Computed values

Within r2SCAN with HSE06 band edges, the Si(100)/MgLa interface (remark: this method failed its lab check) is found to have an E<sub>c</sub> − E<sub>F</sub> at the interface of 0.15 eV and an E<sub>F</sub> − E<sub>v</sub> at the interface of 0.97 eV. Within r2SCAN+rVV10, Fe<sub>2</sub>B(001) on ZrGeO<sub>4</sub>(001) is found to have a shortest nearest-neighbor distance across the interface of 1.91 angstrom and an interface dipole barrier of 0.18 eV. Within DFT (r2SCAN), Ge- or Si-site P at the SiO<sub>2</sub>-on-Si<sub>0.5</sub>Ge<sub>0.5</sub>(001) interface (impurity sheet density 1.62×10¹⁴ cm⁻²) (remark: energies inside the oxide are probably several eV too high; an idealized interface; this method failed its lab check) is found to have a relative energy (Si site in bulk-like Si<sub>0.5</sub>Ge<sub>0.5</sub> vs. main interface site) of 0.34 eV, a relative energy (Ge site in bulk-like Si<sub>0.5</sub>Ge<sub>0.5</sub> vs. main interface site) of 0.25 eV, a relative energy (Ge-site substitution in the 6th Si<sub>0.5</sub>Ge<sub>0.5</sub> atomic layer vs. main interfacial site) of 0.26 eV, an E<sub>rel</sub> (replacing Ge, Si<sub>0.5</sub>Ge<sub>0.5</sub> atomic layer 3, ref. main interface site) of 0.32 eV, an E(Ge site, 2nd Si<sub>0.5</sub>Ge<sub>0.5</sub> atomic layer) − E(main interface site) of 0.00 eV and an E(Si site, 2nd Si<sub>0.5</sub>Ge<sub>0.5</sub> atomic layer) − E(main interface site) of 0.18 eV. Within r2SCAN+rVV10, NdTe(100) on Si<sub>2</sub>N<sub>2</sub>O(110) (remark: this method failed a lab check: work of separation) is found to have an interface separation energy of 1.70 J m⁻².